First-principles data

[HISS] Y₂ScIn₃Se₆ in #12, (010) face, 12.0 Å thick film: theoretical smallest direct gap = 1.842 eV
[r2SCAN] LaRhBN in P4/nmm, (001) surface, 14.9 Å film: work function = 1.7 eV
[PBEsol] Mg₂LaCo₉ in #12, neutral missing Co atom (12-fold site), calculated in a cell of 36 atoms: density of states within about 0.4 eV of the Fermi level = 1.192 states/eV per atom, spin polarisation near the Fermi level = -62.29 %, net spin moment of the cell = 35.65 μB, largest spin moment on one atom = 1.630 μB
[r2SCAN] LaRh₂PtB in #10, Y dopant on a La site, on 1 of 6 sublattice sites: density of states within about 0.4 eV of the Fermi level = 0.214 states/eV per atom
[r2SCAN] Ag₂CdSiSe₂Te₂ in #42, (110) face, 15.1 Å thick film: electron affinity = 4.2 eV
[HSEsol] SnS₂ (stannic sulfide) in #166, Se dopant on a Sn site (site 2 of 2), on 1 of 12 sublattice sites: theoretical widest gap near the Fermi level = 1.769 eV, theoretical gap between filled and empty levels = 1.769 eV; vs experiment: undoped SnS2 (P-3m1): band gap = 2.17 eV
[r2SCAN+rVV10] Ba₃GeO in #62, (100) face, 3.8 Å thick film: surface energy = 0.6 J/m2
[r2SCAN] Zr₈Bi in #139, (001) face, 6.3 Å thick film: theoretical band gap = 0.0 eV
[r2SCAN] Fe₂Pd₈Au in #12, (001) face, 11.8 Å thick film: density of states within about 0.2 eV of the Fermi level = 0.592 states/eV per atom, spin polarisation near the Fermi level = -52.57 %, largest spin moment on one atom = 3.625 μB
[optB88-vdW] Sc₃Rh₂In₄ in #174, Al dopant on an In site (12-fold site), on 1 of 12 sublattice sites (remark: doubtful: it includes the strain energy of another functional's geometry): substitution energy = -0.5 eV
[r2SCAN] TlCuMnSe2 in I-4m2, neutral Mn-on-Cu antisite, 25-atom cell, from the pure elements (remark: not the ground state): defect formation energy = 0.2 eV
[SevenNet-l3i5 (machine-learned potential)] Ni3AgAl4 in P4/mmm: elastic constant C44 = 21.45 GPa, Poisson's ratio (Hill average) = 0.406, longitudinal speed of sound in a polycrystal = 5.458 km/s, transverse speed of sound in a polycrystal = 2.168 km/s, elastic Debye temperature = 308.9 K